Calculated properties

Formula & Symmetry & System & Functional & Remark & IP [eV] & experimental value \\
\hline
Ba5O15Ta4(0001) surface & P-3m1 & - & r2SCAN & - & 4.96 & - \\
O6Sc3Y(1 1 1) surface & Ia-3 & - & r2SCAN & - & 6.07 & - \\
CGd2O5(1 1 0) surface & Cmcm & - & r2SCAN & - & 6.51 & - \\
Cu2ZnSiSe2S2 & C2 & (100) surface & r2SCAN & - & 4.87 & - \\
S3SbSc(0 0 1) surface & P2_1/m & - & r2SCAN & - & 5.83 & - \\
Li2Se4SnZn(0 1 0) surface & Pc & - & r²SCAN+rVV10 & - & 6.20 & - \\
GaInSe3(11-20) surface & P6_1 & - & r2SCAN & - & 5.98 & - \\
BiO3Sr(1 0 0) surface & P2_1/c & - & r2SCAN & - & 3.99 & - \\
LiTiVO4 & Imma & (001) surface & r²SCAN+U+rVV10 & - & 4.27 & - \\
NbRb3Se2Te2(0 1 0) surface & Pnma & - & r²SCAN+rVV10 & - & 4.25 & - \\
CeO7Pa2(01-12) surface & R-3m & - & r2SCAN & - & 6.84 & - \\
CaAl2Si2-type BaMg2As2 & P-3m1 & (10-11) surface & r²SCAN+rVV10 & - & 3.84 & - \\
STl(0001) surface & R-3m & - & r2SCAN & - & 4.41 & - \\
ClO3SnTb(0 0 1) surface & C2/m & - & r2SCAN & 4f levels left out & 7.77 & - \\
HfSiO4 & I41/amd & (100) surface & r2SCAN & - & 7.79 & - \\
14H-CSi(11-20) surface & - & - & r2SCAN & - & 5.56 & CSi (phase not stated): ionisation energy = 6.46 eV (p-type; sum of electron affinity and band gap) \\
ZnAl2Se2S2 & C2 & (100) surface & r2SCAN & - & 6.24 & - \\
C4KLaN8Si(0 0 1) surface & P2_12_12 & - & r2SCAN & - & 6.39 & - \\
Al2MgN4Si(0 1 0) surface & Pmn2_1 & - & r²SCAN+rVV10 & - & 5.07 & - \\
CsI3P(0 0 1) surface & P2_1/c & - & r²SCAN+rVV10 & - & 5.59 & - \\
O4TaTb(0 1 0) surface & P2/c & - & r2SCAN & 4f levels left out & 7.82 & - \\
double perovskite CdO6Sr2W(0 1 0) surface & P2_1/c & - & r2SCAN & - & 6.15 & - \\
Al2BiSb & I-42d & (110) surface & r²SCAN+rVV10 & - & 4.79 & - \\
Ga2SnTe(1 1 0) surface & I-42d & - & r2SCAN & - & 4.64 & - \\